Computed values

With HSE06 on r2SCAN+rVV10 geometries, we obtain for La-substituted GaN in the zinc blende structure, with a La cation site fraction of 4.17% (stress-free, one quasi-random Ga46La2N48 cell) (remark: not checked against measurements) a VBM relative to wurtzite, aligned at the anions of -0.02 eV and a CBM offset from the wurtzite phase with alignment at the anions of -0.16 eV.
With HSE06 on r2SCAN+rVV10 geometries, we obtain for Sc-substituted AlN in the zinc blende structure, with a Sc cation site fraction of 25% (stress-free, one quasi-random Al36Sc12N48 cell) (remark: not checked against measurements) a VBM relative to wurtzite, aligned at the anions of -0.19 eV and a CBM offset from the wurtzite phase with alignment at the anions of -0.76 eV.
Calculations on zinc blende AlN with Y on 41.7% of the cation sites (stress-free, one quasi-random Al28Y20N48 cell) with HSE06 on r2SCAN+rVV10 geometries (remark: not checked against measurements) yield a VBM relative to wurtzite, aligned at the anions of 0.07 eV and a CBM offset from the wurtzite phase with alignment at the anions of -0.26 eV.
With HSE06 on r2SCAN+rVV10 geometries, we obtain for La-substituted Al₀.₈₃Sc₀.₁₇N in the zinc blende structure, with a La cation site fraction of 12.5% (stress-free, one quasi-random Al34Sc8La6N48 cell) (remark: not checked against measurements) a VBM relative to wurtzite, aligned at the anions of -0.20 eV and a CBM offset from the wurtzite phase with alignment at the anions of -0.28 eV.
Calculations on rs-AlN with 25 cation% Sc (stress-free, one quasi-random Al36Sc12N48 cell) with HSE06 on r2SCAN+rVV10 geometries (remark: not checked against measurements) yield a VBM relative to wurtzite, aligned at the anions of 1.10 eV and a CBM offset from the wurtzite phase with alignment at the anions of -0.73 eV.
With HSE06 on r2SCAN+rVV10 geometries, we obtain for rocksalt-structured AlN with 8.33% of its cation sites taken by Ca and 4.17% by V (stress-free, one quasi-random Al42Ca4V2N48 cell) (remark: not checked against measurements) a VBM relative to wurtzite, aligned at the anions of 0.25 eV and a CBM offset from the wurtzite phase with alignment at the anions of -0.48 eV.
Calculations on layered hexagonal AlN (constrained planar) with 41.7% of the cations replaced by Sc in complete columns along the c axis (stress-free, Al28Sc20N48 cell) with HSE06 on r2SCAN+rVV10 geometries (remark: not checked against measurements) yield a VBM relative to wurtzite, aligned at the anions of 1.35 eV and a CBM offset from the wurtzite phase with alignment at the anions of -0.53 eV.
With HSE06 on r2SCAN+rVV10 geometries, we obtain for NaCl-type ZnO with In on 4.17% of cation sites, compensated by 2.08% cation-site vacancies (stress-free, one quasi-random Zn45In2O48 cell) (remark: not checked against measurements) a VBM relative to wurtzite, aligned at the anions of -0.11 eV and a CBM offset from the wurtzite phase with alignment at the anions of 0.24 eV.
With HSE06 on r2SCAN+rVV10 geometries, we obtain for rock salt AlN with Sc on 29.2% of the cation sites (stress-free, one quasi-random Al34Sc14N48 cell) (remark: not checked against measurements) a VBM relative to wurtzite, aligned at the anions of 1.14 eV and a CBM offset from the wurtzite phase with alignment at the anions of -0.82 eV.
Calculations on zinc blende GaN with Er on 4.17% of the cation sites (stress-free, one quasi-random Ga46Er2N48 cell) with HSE06 on r2SCAN+rVV10 geometries (remark: not checked against measurements; 4f levels left out) yield a VBM relative to wurtzite, aligned at the anions of 0.01 eV and a CBM offset from the wurtzite phase with alignment at the anions of -0.18 eV.
Calculations on zinc blende Al₀.₆₇Sc₀.₃₃N co-doped with 2.08% Mg and 2.08% Ti on the cation sites (stress-free, one quasi-random Al30Sc16TiMgN48 cell) with HSE06 on r2SCAN+rVV10 geometries (remark: not checked against measurements) yield a VBM relative to wurtzite, aligned at the anions of 0.02 eV and a CBM offset from the wurtzite phase with alignment at the anions of -0.51 eV.
With HSE06 on r2SCAN+rVV10 geometries, we obtain for rocksalt-structured GaN with 8.33% of its cation sites taken by Mg and 8.33% by Ti (stress-free, one quasi-random Ga40Mg4Ti4N48 cell) (remark: not checked against measurements) a VBM relative to wurtzite, aligned at the anions of 0.09 eV and a CBM offset from the wurtzite phase with alignment at the anions of -0.28 eV.
With HSE06 on r2SCAN+rVV10 geometries, we obtain for AlN:Sc (layered hexagonal, planarity enforced, 50% of all cation sites, alternate (0001) planes doped) (stress-free, Al24Sc24N48 cell) (remark: not checked against measurements) a VBM relative to wurtzite, aligned at the anions of 1.39 eV and a CBM offset from the wurtzite phase with alignment at the anions of -0.15 eV.
Calculations on the zinc-blende phase of Al₀.₇₅Sc₀.₂₅N in which magnesium substitution for 18.8% of the cations is compensated by vacancies on 6.25% of the nitrogen sublattice (stress-free, one quasi-random Al27Sc12Mg9N45 cell) with HSE06 on r2SCAN+rVV10 geometries (remark: not checked against measurements) yield a VBM relative to wurtzite, aligned at the anions of -0.43 eV and a CBM offset from the wurtzite phase with alignment at the anions of -0.38 eV.
Calculations on rock salt AlN with In on 25% of the cation sites (stress-free, one quasi-random Al36In12N48 cell) with HSE06 on r2SCAN+rVV10 geometries (remark: not checked against measurements) yield a VBM relative to wurtzite, aligned at the anions of 0.48 eV and a CBM offset from the wurtzite phase with alignment at the anions of 1.26 eV.
Calculations on zinc blende AlN co-doped with 8.33% Ca and 8.33% Ti on the cation sites (stress-free, one quasi-random Al40Ca4Ti4N48 cell) with HSE06 on r2SCAN+rVV10 geometries (remark: not checked against measurements) yield a VBM relative to wurtzite, aligned at the anions of 0.16 eV and a CBM offset from the wurtzite phase with alignment at the anions of -0.02 eV.
With HSE06 on r2SCAN+rVV10 geometries, we obtain for layered hexagonal (held flat) GaN with Zn on 12.5% of the cation sites and Si on 12.5% of the cation sites (stress-free, one quasi-random Ga36Zn6Si6N48 cell) (remark: not checked against measurements) a VBM relative to wurtzite, aligned at the anions of 0.21 eV and a CBM offset from the wurtzite phase with alignment at the anions of -0.03 eV.
Calculations on zinc blende GaN with Zn on 25% of the cation sites and Si on 25% of the cation sites (stress-free, one quasi-random Ga24Zn12Si12N48 cell) with HSE06 on r2SCAN+rVV10 geometries (remark: not checked against measurements) yield a VBM relative to wurtzite, aligned at the anions of -0.06 eV and a CBM offset from the wurtzite phase with alignment at the anions of -0.09 eV.
Calculations on Ca-doped rocksalt GaN with 12.5% cation substitution and charge-compensating vacancies on 4.17% of the nitrogen sites (stress-free, one quasi-random Ga42Ca6N46 cell) with HSE06 on r2SCAN+rVV10 geometries (remark: not checked against measurements) yield a VBM relative to wurtzite, aligned at the anions of 0.09 eV and a CBM offset from the wurtzite phase with alignment at the anions of 1.01 eV.
With HSE06 on r2SCAN+rVV10 geometries, we obtain for Mg-Hf co-doped h-BN-like GaN (4.17% Mg, 4.17% Hf of cation sites), constrained to be planar (stress-free, one quasi-random Ga44Mg2Hf2N48 cell) (remark: not checked against measurements) a VBM relative to wurtzite, aligned at the anions of 0.57 eV and a CBM offset from the wurtzite phase with alignment at the anions of -0.01 eV.
Calculations on Lu-substituted AlN in the zinc blende structure, with a Lu cation site fraction of 50% (stress-free, one quasi-random Al24Lu24N48 cell) with HSE06 on r2SCAN+rVV10 geometries (remark: not checked against measurements) yield a VBM relative to wurtzite, aligned at the anions of -0.06 eV and a CBM offset from the wurtzite phase with alignment at the anions of -0.29 eV.
Calculations on layered hexagonal AlN alloyed with Lu (16.7% of the cation sublattice), flat layers imposed (stress-free, one quasi-random Al40Lu8N48 cell) with HSE06 on r2SCAN+rVV10 geometries (remark: not checked against measurements) yield a VBM relative to wurtzite, aligned at the anions of 1.35 eV and a CBM offset from the wurtzite phase with alignment at the anions of 0.03 eV.
Calculations on rs-GaN with 16.7 cation% Sc (stress-free, one quasi-random Ga40Sc8N48 cell) with HSE06 on r2SCAN+rVV10 geometries (remark: not checked against measurements) yield a VBM relative to wurtzite, aligned at the anions of 0.54 eV and a CBM offset from the wurtzite phase with alignment at the anions of -0.45 eV.
With HSE06 on r2SCAN+rVV10 geometries, we obtain for layered hexagonal Ga₀.₇₅Sc₀.₂₅N alloyed with Y (12.5% of the cation sublattice), flat layers imposed (stress-free, one quasi-random Ga30Sc12Y6N48 cell) (remark: not checked against measurements) a VBM relative to wurtzite, aligned at the anions of 0.80 eV and a CBM offset from the wurtzite phase with alignment at the anions of -0.08 eV.